Simulation summary

crystal	space group	theory	calculated energy gap [eV]
AuAs	P4/nmm	MS-PBEl	0.00